compound & space group & case & method & remark & result \\
\hline
Bi1 La1 O2 Se1 & P2$_1$/m & uniaxial [001] strain of +3%, laterally clamped & r2SCAN & - & energy relative to the unstrained cell 8.628 meV/atom; uniaxial stress, positive in tension 4.241 GPa \\
Hf1 Pt2 Se8 Sn1 & P2/m & uniaxial [100] strain of +2.4%, laterally clamped & r²SCAN+D3(BJ) & - & energy relative to the unstrained cell 4.795 meV/atom; uniaxial stress, positive in tension 2.671 GPa \\
H1 Li1 Se1 & Cc & +0.8% [001] uniaxial strain & r2SCAN & - & energy relative to the unstrained cell 0.092 meV/atom; uniaxial stress, positive in tension 0.209 GPa \\
Cu2 Ga1 Ni2 Zr1 & Imm2 & (001)-plane biaxial strain: +0.5% & PET-OMat-S (machine-learned potential) & - & energy relative to the unstrained cell 0.378 meV/atom; mean in-plane stress, positive in tension 0.857 GPa \\
Cd2 Mg1 S2 Te1 & P3m1 & (0001)-plane biaxial strain: +3% & SevenNet-l3i5 (machine-learned potential) & - & energy relative to the unstrained cell 11.84 meV/atom; mean in-plane stress, positive in tension 2.178 GPa \\
As2 Ga2 In5 P5 & R3m & (0001)-plane biaxial strain: +0.75% & PET-MAD-S 1.6 (machine-learned potential) & - & energy relative to the unstrained cell 1.156 meV/atom; mean in-plane stress, positive in tension 0.988 GPa \\
Bi2 Br1 La1 O4 & P4/mmm & +1.6% [100] uniaxial strain & vdW-DF3-opt1 & - & energy relative to the unstrained cell 1.636 meV/atom; uniaxial stress, positive in tension 1.822 GPa \\
Ba2 La1 O6 Ta1 & R-3 & +0.8% [1-100] uniaxial strain & r²SCAN-L & doubtful: a reported test of magnetic order or of stability may not show what is said of it & energy relative to the unstrained cell -0.565 meV/atom \\
L21 MnCo$_2$Al & - & (001)-plane biaxial strain: +1.6% & HSE12s & doubtful & energy relative to the unstrained cell 3.482 meV/atom; mean in-plane stress, positive in tension 2.364 GPa \\
In2GeTe & I-42d & -1.6% biaxial strain in the (001) plane & SG4 & - & energy relative to the unstrained cell 3.088 meV/atom; mean in-plane stress, positive in tension -0.932 GPa \\
C1 Ge1 Si10 & P3m1 & (0001)-plane biaxial strain: -3% & LAK & - & energy relative to the unstrained cell 26.23 meV/atom; mean in-plane stress, positive in tension -7.665 GPa \\
Ag2 Au1 Ca3 Pt3 Sr3 & C2 & (100)-plane biaxial strain: +2.4% & PET-OMat-S (machine-learned potential) & - & energy relative to the unstrained cell 7.894 meV/atom; mean in-plane stress, positive in tension 1.875 GPa \\
Al2 Se1 Te3 Zn1 & P1 & -2.25% [001] uniaxial strain & r²SCAN+SOC & - & energy relative to the unstrained cell 2.758 meV/atom; uniaxial stress, positive in tension -1.327 GPa \\
Al2 In2 N3 P1 & Cm & +1.5% [001] uniaxial strain & PBEsol & - & energy relative to the unstrained cell 1.620 meV/atom; uniaxial stress, positive in tension 2.322 GPa \\
H1 La1 S2 & P2$_1$/m & -3% [100] uniaxial strain & PET-MAD-S 1.6 (machine-learned potential) & - & energy relative to the unstrained cell 3.576 meV/atom; uniaxial stress, positive in tension -1.678 GPa \\
Ba2 F1 H1 I2 & P-4m2 & +0.8% [110] uniaxial strain & LDA & - & energy relative to the unstrained cell 0.269 meV/atom; uniaxial stress, positive in tension 0.466 GPa \\
Mo1 O12 Y6 & R-3 & +3% [11-20] uniaxial strain & PBEsol & - & energy relative to the unstrained cell 5.582 meV/atom; uniaxial stress, positive in tension 4.383 GPa \\
Sb2 Se2 Te1 & R3m & -1% [0001] uniaxial strain & optB86b-vdW & - & energy relative to the unstrained cell 0.330 meV/atom; uniaxial stress, positive in tension -0.333 GPa \\
Na2HgSiS4 & I-42m & -1.5% uniaxial strain along [110] & LDA & - & energy relative to the unstrained cell 1.166 meV/atom; uniaxial stress, positive in tension -0.994 GPa \\
Nb1 O6 Sn1 Ta1 & Cm & (001)-plane biaxial strain: -1% & SevenNet-l3i5 (machine-learned potential) & - & energy relative to the unstrained cell 1.712 meV/atom; mean in-plane stress, positive in tension -1.820 GPa \\
Br6 Sr1 Th1 & R-3 & (0001)-plane biaxial strain: +2%, cell clamped out of plane & PET-OMat-S+D3(BJ) (machine-learned potential) & - & energy relative to the unstrained cell 2.991 meV/atom; mean in-plane stress, positive in tension 0.587 GPa \\
ordered Cd$_{0.5}$Zn$_{0.5}$Te & Pmc2$_1$ & sheared by +4.5% between the [100] and [001] axes & OFR2 & - & energy relative to the unstrained cell 2.803 meV/atom; shear stress 0.652 GPa \\
C4 Si3 Ti1 & Amm2 & (001)-plane biaxial strain: +1% & PBEsol & - & energy relative to the unstrained cell 2.184 meV/atom; mean in-plane stress, positive in tension 3.202 GPa \\
GaAl4P5 & I-4 & +1% biaxial strain in the (110) plane, other dimensions held & r2SCAN & - & energy relative to the unstrained cell 2.688 meV/atom; mean in-plane stress, positive in tension 2.058 GPa \\